Simulation summary

Compound & Space group & Functional & Remark & Lattice thermal conductivity in the c direction at room temperature [W/(m·K)] \\
\hline
trigonal MgCd$_2$ZnSe$_4$ & P3m1 & r2SCAN & doubtful & 3.993 \\
NaGeAs & R3m & PBEsol & doubtful: two programs disagree under PBEsol & 1.830 \\
behierite (BTaO$_4$) & - & r2SCAN & doubtful & 54.11 \\
hexagonal LiNbO$_2$ & P6$_3$/mmc & PBEsol & doubtful: two programs disagree under PBEsol & 5.101 \\